compound & symmetry & case & experiment & method & remark & result \\
\hline
Pt$_{2}$Pd$_{8}$Bi & C2/m & (100) surface plane, 13.8 Å slab & - & r²SCAN & - & work function Φ 5.12 eV \\
Cs$_{2}$AgAuF$_{6}$ & I4/mmm & - & - & r²SCAN & - & electron effective mass 0.63 m0 \\
Bi$_{2}$Sb$_{4}$SeTe$_{8}$ & Cm & - & - & HLE16 & - & m$_{h}$* (harmonic average over directions) 0.241 m0 \\
MgLa$_{2}$FeS$_{6}$ & R$\bar{3}$ & - & - & MACE-MPA-0 (machine-learned potential) & - & ΔE$_{f}$ -1.35 eV per atom \\
zircon-type LaVO$_{4}$ & - & Li$_{\mathrm{V}}$ center, site fraction 1/6 & - & r2SCAN0 & - & net magnetic moment of the simulation cell (spin only) 4 Bohr magnetons; maximum local spin moment 0.815 Bohr magnetons \\
Ta2O5 & Pmmn & - & Ta2O5 (phase not stated): band gap = 4.2 eV (300 K) & r²SCAN & - & theoretical largest energy gap near the Fermi level 2.862 eV; theoretical electronic gap between occupied and empty levels 2.862 eV \\
Nb$_{2}$Fe & I4/mmm & (100) surface plane, 4.7 Å slab & - & r²SCAN & - & theoretical band gap E$_{g}$ 0.00 eV \\
Ta$_{7}$Cr$_{6}$ & R$\bar{3}$m & (10$\bar{1}$1) surface plane, 8.4 Å slab & - & HSE & doubtful: it includes the strain energy of another functional's geometry & surface energy per unit area 3.26 J m⁻² \\